| Crystal | System | Theory | Remark | Result |
|---|---|---|---|---|
| α-cristobalite SiO2(101) surface with 4.9 single silanol groups per nm² | C atom (in C9H17N2O3Ti; bonded to H and 2 C; C-C 1.34 to 1.47 Å) of the adsorbed product of the step O-Ti(C5H5)(NMe2)2* + O3 → O-Ti(NMe2)2(C5H5O3)* (earlier: TiCp(NMe2)3 binds at O-H and loses NMe2 as HNMe2), adsorbed at an areal density of 0.61/nm² | r²SCAN ΔSCF on r²SCAN+rVV10 geometries | not checked against measurements; the product may have lower forms | core-level C 1s binding-energy shift (relative to C bonded to H, 2 C and Ti in gaseous TiCp(NMe2)3) 0.67 eV; initial-state part of the C 1s shift (relative to C bonded to H, 2 C and Ti in gaseous TiCp(NMe2)3) 0.98 eV; final-state (screening) part of the C 1s shift (relative to C bonded to H, 2 C and Ti in gaseous TiCp(NMe2)3) -0.31 eV |
| bare wurtzite ZnO(10-10) | C atom (in CH3; bonded to 3 H, and to Zn of the surface) of the adsorbed product of the step InMe3 → InMe2* + Me*, coverage 0.75 per nm² | HSE06 ΔSCF on r²SCAN+rVV10 geometries | not checked against measurements; the product may have lower forms | core-level C 1s binding-energy shift (relative to C bonded to 3 H and In in gaseous InMe3) -1.58 eV |
| bare monoclinic HfO2(-111) | C atom (in CH3Cl2Si; bonded to 3 H and Si) of reacted SiMeCl3 (split into CH3Cl2Si (on Hf and O) and Cl (on Hf)), coverage 0.76 per nm² | PBEsol ΔSCF on r²SCAN+rVV10 geometries | not checked against measurements; other products may be lower | core-level C 1s binding-energy shift (relative to C bonded to 3 H and Si in gaseous SiMeCl3) -0.76 eV |
| bare Si(100) slab with p(2×2) dimer buckling | C atom (in C8H21N2Si; bonded to 3 H and C; one of 6 alike) of reacted SiH2(NHtBu)2 (split into C8H21N2Si (on Si) and H (on Si)), adsorbed at an areal density of 0.42/nm² | HSE06 ΔSCF on r²SCAN+rVV10 geometries | not checked against measurements; other products may be lower | core-level C 1s binding-energy shift (relative to C bonded to 3 H and C in gaseous SiH2(NHtBu)2) -0.18 eV |
| adsorbate-free W(110) | C atom (in C6H5S; bonded to H and 2 C, and to W of the surface; C-C 1.44 to 1.47 Å, C-surface W 2.20 Å; one of 2 alike) of reacted PhSH (split into C6H5S (on W) and H (on W)), adsorbed at an areal density of 0.88/nm² | PBEsol ΔSCF on r²SCAN+rVV10 geometries | not checked against measurements; other products may be lower | core-level C 1s binding-energy shift (relative to C bonded to H and 2 C in gaseous PhSH, C-C 1.39 Å, the higher in binding energy of 2 such, after adding the adsorbate-free surface's work function) -1.44 eV |
| (2×2)-O/Ru(0001) (0.25 ML, hcp hollow) | C atom (in C2H6N; bonded to 3 H and N; C-N 1.46 Å) of the adsorbed product of the step Hf(NMe2)4 → Hf(NMe2)3* + NMe2*, adsorbed at an areal density of 0.99/nm² | RPBE ΔSCF on r²SCAN+rVV10 geometries | not checked against measurements; the product may have lower forms | core-level C 1s binding-energy shift (relative to C bonded to 3 H and N in gaseous Hf(NMe2)4, a mean over 8 such atoms, after adding the adsorbate-free surface's work function) -0.53 eV |
| pristine monoclinic ZrO2(-111) | C atom (in C6H18N3Zr; bonded to 3 H and N; C-N 1.47 Å; one of 5 alike) of reacted Zr(NMe2)4 (split into C6H18N3Zr (on O and Zr) and C2H6N (on Zr)), adsorbed at an areal density of 0.75/nm² | HSE06 ΔSCF on r²SCAN+rVV10 geometries | not checked against measurements; other products may be lower | core-level C 1s binding-energy shift (relative to C bonded to 3 H and N in gaseous Zr(NMe2)4, a mean over 8 such atoms) -0.34 eV |
| H-terminated Si0.5Ge0.5(100)-(2×1) (one H per dimer atom) | C atom (in C2H6Ga; bonded to 3 H and Ga; one of 2 alike) of the adsorbed product of the step Si-H* + GaMe3 → Si-GaMe2* + CH4, adsorbed at an areal density of 0.82/nm² | PBEsol ΔSCF on r²SCAN+rVV10 geometries | not checked against measurements; one random arrangement of the alloy; the product may have lower forms | core-level C 1s binding-energy shift (relative to C bonded to 3 H and Ga in gaseous GaMe3) -1.08 eV |
| clean NiSi(010) slab (Miller indices referred to the Pnma cell with b shortest) | C atom (bonded to 2 H, N and C; C-N 1.47 Å, C-C 1.52 Å; one of 2 alike) of intact adsorbed SiH2(NEt2)2, adsorbed at an areal density of 0.44/nm² | r²SCAN ΔSCF on r²SCAN+rVV10 geometries | not checked against measurements; the thin slab distorts; the surface is metastable, as it has a lower form; a charge-transfer final state, so the main line may lie higher | core-level C 1s binding-energy shift (relative to C bonded to 2 H, N and C in gaseous SiH2(NEt2)2, after adding the adsorbate-free surface's work function) -0.27 eV; final-state (screening) part of the C 1s shift (relative to C bonded to 2 H, N and C in gaseous SiH2(NEt2)2, after adding the adsorbate-free surface's work function) -1.49 eV |
| Si3N4(0001) (β phase, NH2: 6.0 nm⁻², NH: 6.0 nm⁻²) | C atom (in C4H12N2Si; bonded to 3 H and N; one of 3 alike) of the adsorbed product of the step N-SiH(NMe2)2* + H → N-SiH(NMe2)(NMeCH2)* + H2 (earlier: SiH(NMe2)3 binds at N-H and loses NMe2 as HNMe2), adsorbed at an areal density of 0.67/nm² | r²SCAN ΔSCF on r²SCAN+rVV10 geometries | not checked against measurements; the product may have lower forms | core-level C 1s binding-energy shift (relative to C bonded to 3 H and N in gaseous SiH(NMe2)3) -1.01 eV; initial-state part of the C 1s shift (relative to C bonded to 3 H and N in gaseous SiH(NMe2)3) -0.29 eV; final-state (screening) part of the C 1s shift (relative to C bonded to 3 H and N in gaseous SiH(NMe2)3) -0.72 eV |
| bare Ge(100), with buckled dimers (p(2×2)) | C atom (in CH3In; bonded to 3 H and In) of the adsorbed product of the step InMe2* → InMe* + Me* (earlier: InMe3 dissociates at its bond to Me), coverage 0.78 per nm² | PBEsol ΔSCF on r²SCAN+rVV10 geometries | not checked against measurements; the product may have lower forms | core-level C 1s binding-energy shift (relative to C bonded to 3 H and In in gaseous InMe3) -1.22 eV |
| adsorbate-free Cu(100) | C atom (in CH3In; bonded to 3 H and In) of reacted InMe3 (split into CH3In (on Cu) and 2 × CH3 (on Cu)), adsorbed at an areal density of 0.99/nm² | r²SCAN ΔSCF on r²SCAN+rVV10 geometries | not checked against measurements; other products may be lower; a charge-transfer final state, so the main line may lie higher | core-level C 1s binding-energy shift (relative to C bonded to 3 H and In in gaseous InMe3, after adding the adsorbate-free surface's work function) -0.91 eV; final-state (screening) part of the C 1s shift (relative to C bonded to 3 H and In in gaseous InMe3, after adding the adsorbate-free surface's work function) -2.07 eV |
| hydroxylated α-Al2O3(0001) surface with 15.3 bridging OH groups per nm² | C atom (in a molecule with no bond to the surface; bonded to H, 2 C and Ru; one of 10 alike) of intact adsorbed RuCp2, adsorbed at an areal density of 0.73/nm² | HSE06 ΔSCF on r²SCAN+rVV10 geometries | not checked against measurements | core-level C 1s binding-energy shift (relative to C bonded to H, 2 C and Ru in gaseous RuCp2) -0.88 eV |
| bare Mo(110) | C atom (bonded to 2 H and 2 C; C-C 1.53 to 1.54 Å) of intact adsorbed BuPO3H2, coverage 0.65 per nm² | r²SCAN ΔSCF on r²SCAN+rVV10 geometries | not checked against measurements | core-level C 1s binding-energy shift (relative to C bonded to 2 H and 2 C in gaseous BuPO3H2, 1.52 and 1.53 Å from its heavy neighbours, after adding the adsorbate-free surface's work function) -0.31 eV; initial-state part of the C 1s shift (relative to C bonded to 2 H and 2 C in gaseous BuPO3H2, 1.52 and 1.53 Å from its heavy neighbours, after adding the adsorbate-free surface's work function) 1.23 eV; final-state (screening) part of the C 1s shift (relative to C bonded to 2 H and 2 C in gaseous BuPO3H2, 1.52 and 1.53 Å from its heavy neighbours, after adding the adsorbate-free surface's work function) -1.54 eV |
| hydroxylated (0001) surface of hexagonal La2O3 with 10.0 OH groups per nm² | C atom (in C2H6In; bonded to 3 H and In; one of 2 alike) of the adsorbed product of the step O-H* + InMe3 → O-InMe2* + CH4, adsorbed at an areal density of 0.83/nm² | HSE06 ΔSCF on r²SCAN+rVV10 geometries | not checked against measurements; one of several forms of this termination; the surface is metastable, as it has a lower form; the product may have lower forms; a little less sure, as it converged slowly | core-level C 1s binding-energy shift (relative to C bonded to 3 H and In in gaseous InMe3) -1.33 eV |
| bare cubic TaN(100), distorted | C atom (bonded to 3 H and C; one of 2 alike) of intact adsorbed iPrOH, coverage 0.65 per nm² | r²SCAN ΔSCF on r²SCAN+rVV10 geometries | not checked against measurements; the thin slab distorts; the surface is metastable, as it has a lower form; the slab is probably too thin, so it may be 0.4 eV off; the hole is probably overscreened in this small cell | core-level C 1s binding-energy shift (relative to C bonded to 3 H and C in gaseous iPrOH, a mean over 2 such atoms, after adding the adsorbate-free surface's work function) -1.01 eV; final-state (screening) part of the C 1s shift (relative to C bonded to 3 H and C in gaseous iPrOH, a mean over 2 such atoms, after adding the adsorbate-free surface's work function) -1.87 eV |